According to HSE06's gap, shifted by Allen-Heine-Cardona theory (r2SCAN) and a learned potential's expansion (of a structure that only it relaxed), orthorhombic MgGeN2 (Pna21) has a band gap at 300 K using r2SCAN phonons of 3.71 eV.